| crystal | symmetry | case | theory | average volume per atom [A^3/atom] |
|---|---|---|---|---|
| BaAl4 | I4/mmm | +3% biaxial strain in the (001) plane | RPBE | 24.9 |
| tetragonal W2CuAl5 | No. 123 | +0.8% uniaxial strain parallel to [100] | r2SCAN | 14.5 |